{"compound": "Ta₄AlGe", "space_group": "I422", "system": "neutral Ta on the Ge site (Ta_Ge), supercell size: 24 atoms", "method": "HSE06", "average DOS within approximately ±0.4 eV of the Fermi level [states/eV per atom]": 0.518}
{"compound": "Ni10Sn3", "space_group": "P63/m", "system": "Sb substituting for Sn, 1 in 6", "method": "optB88-vdW", "average DOS within approximately ±0.4 eV of the Fermi level [states/eV per atom]": 1.129}
{"compound": "Y3Au2Al7", "space_group": "R-3m", "method": "MS-B86bl", "average DOS within approximately ±0.4 eV of the Fermi level [states/eV per atom]": 0.362}
{"compound": "CdSnSeTe", "space_group": "R3m", "system": "neutral Te-on-Se antisite, 28-atom cell", "method": "rev-vdW-DF2", "average DOS within approximately ±0.4 eV of the Fermi level [states/eV per atom]": 0.190}
{"compound": "CaF2-type PtAl₂", "method": "HSE12", "average DOS within approximately ±0.4 eV of the Fermi level [states/eV per atom]": 0.322}
{"compound": "Co₂Ni₂InSb", "space_group": "P6̄m2", "system": "neutral In on the Co site (In_Co), supercell size: 36 atoms", "method": "PBEsol", "remark": "not the ground state", "average DOS within approximately ±0.4 eV of the Fermi level [states/eV per atom]": 0.898, "degree of spin polarisation around EF [%]": -39.69, "maximum site-projected spin moment [Bohr magnetons]": 1.163}
{"compound": "K2NbSnO6", "space_group": "Fm-3m", "system": "As substituting for Sn, 1 in 4", "method": "r²SCAN+SOC", "average DOS within approximately ±0.4 eV of the Fermi level [states/eV per atom]": 0.408}
{"compound": "Pt₂Ni₂Cu₅Al", "space_group": "C2", "system": "substitutional Au impurity at the Cu site (Au_Cu) (next to 2 Al, 6 Cu, 2 Ni and 2 Pt), 1 out of 15", "method": "r²SCAN+rVV10", "average DOS within approximately ±0.4 eV of the Fermi level [states/eV per atom]": 0.515}